Calculated properties

Within BLYP+SOC, FeWTa2 (P4/mmm) (NSP calculation) (remark: doubtful: it includes the strain energy of another functional's geometry) is found to have an E − EFM (reference started ferromagnetic) of 57.62 meV per Fe atom. Fe12GaGe3 (Imm2) (spins alternating (010) planes) was studied in r²SCAN (remark: doubtful: it includes the strain energy of another functional's geometry), where its E − EFM (reference started ferromagnetic) equals 239.5 meV per Fe atom. Within LDA, L12 Pd3Fe (Pm-3m) (opposite spins on successive (110) layers) (remark: doubtful: it includes the strain energy of another functional's geometry) is found to have an E − EFM (reference started ferromagnetic) of 35.63 meV per Fe atom. Within LDA, ScFeSb (P63mc) (no spin) (remark: doubtful: it includes the strain energy of another functional's geometry) is found to have an E − EFM (reference started ferromagnetic) of 4.71 meV per Fe atom. Pd8Fe (I4/mmm) (NSP calculation) was studied in MS1 (remark: doubtful: it includes the strain energy of another functional's geometry), where its E − EFM (reference started ferromagnetic) equals 1893 meV per Fe atom. Within LDA, Fe8Nb3Ta (R3m) (NSP calculation) (remark: doubtful: it includes the strain energy of another functional's geometry) is found to have an E − EFM (reference started ferromagnetic) of -155.7 meV per Fe atom. Ga2Fe2O5 (P-3m1) (NSP calculation) was studied in vdW-DF-cx (remark: doubtful: it includes the strain energy of another functional's geometry), where its E − EFM (reference started ferromagnetic) equals 1056 meV per Fe atom. Within RPA@PBEsol, Fe3Ge (Fm-3m) (NSP calculation) (remark: doubtful: it includes the strain energy of another functional's geometry) is found to have an E − EFM (reference started ferromagnetic) of 352.3 meV per Fe atom. FeBa2F6 (I4/mmm) (NSP calculation) was studied in r2SCAN-L (remark: doubtful: it includes the strain energy of another functional's geometry), where its E − EFM (reference started ferromagnetic) equals 1053 meV per Fe atom. Within r²SCAN, FeSr2AsO6 (I4/m) (opposite spins on successive (110) layers) (remark: doubtful: it includes the strain energy of another functional's geometry) is found to have an E − EFM (reference started ferromagnetic) of -79.37 meV per Fe atom. Within PBEsol, WFeSr2O6 (Fm-3m) (NSP calculation) (remark: doubtful) is found to have an E − EFM (reference started ferromagnetic) of -253.5 meV per Fe atom. Fe6AlGe (P-6m2) (no spin) was studied in LDA (VWN) (remark: doubtful: it includes the strain energy of another functional's geometry), where its E − EFM (reference started ferromagnetic) equals 102.2 meV per Fe atom. AlPt3Fe2 (Cmmm) (opposite spins on successive (100) layers) was studied in r²SCAN (remark: doubtful: it includes the strain energy of another functional's geometry), where its E − EFM (reference started ferromagnetic) equals 277.4 meV per Fe atom. Within SOGGA, FeMgCl6 (R-3) (NSP calculation) (remark: doubtful: it includes the strain energy of another functional's geometry) is found to have an E − EFM (reference started ferromagnetic) of 369.4 meV per Fe atom. Within HISS, Fe2InSi (P4/mmm) (spins alternating (100) planes) (remark: doubtful: it includes the strain energy of another functional's geometry) is found to have an E − EFM (reference started ferromagnetic) of 35.88 meV per Fe atom. FeY2C2 (C2/m) (opposite spins on successive (100) layers) was studied in LDA (remark: doubtful: it includes the strain energy of another functional's geometry), where its E − EFM (reference started ferromagnetic) equals 18.04 meV per Fe atom. Within mBEEF, Fe10Si (C2/m) (NSP calculation) (remark: doubtful: it includes the strain energy of another functional's geometry) is found to have an E − EFM (reference started ferromagnetic) of 685.6 meV per Fe atom. Within PBEsol, FeBaSbO6 (P312) (NSP calculation) is found to have an E − EFM (reference started ferromagnetic) of 951.8 meV per Fe atom. Within BEEF-vdW, Sr2Fe2OSe2F2 (I4/mmm) (spins alternating (101) planes) (remark: doubtful: it includes the strain energy of another functional's geometry) is found to have an E − EFM (reference started ferromagnetic) of 66.45 meV per Fe atom. CaFeSi2O6 (C2/c) (no spin) was studied in LAK (remark: doubtful: it includes the strain energy of another functional's geometry), where its E − EFM (reference started ferromagnetic) equals 1170 meV per Fe atom. Within r²SCAN, Cs2FeF6 (P-3m1) (spins alternating (10-10) planes) (remark: doubtful: it includes the strain energy of another functional's geometry) is found to have an E − EFM (reference started ferromagnetic) of 1.40 meV per Fe atom. Within WC, FeSr2BaO5 (Immm) (opposite spins on successive (110) layers) (remark: doubtful: it includes the strain energy of another functional's geometry) is found to have an E − EFM (reference started ferromagnetic) of 191.5 meV per Fe atom. FeLiI4 (P2/m) (NSP calculation) was studied in MS1 (remark: doubtful: it includes the strain energy of another functional's geometry), where its E − EFM (reference started ferromagnetic) equals 392.6 meV per Fe atom. Within OFR2, Fe2Pt2Pd5 (C2/m) (spins alternating (110) planes) (remark: doubtful: it includes the strain energy of another functional's geometry) is found to have an E − EFM (reference started ferromagnetic) of 122.0 meV per Fe atom.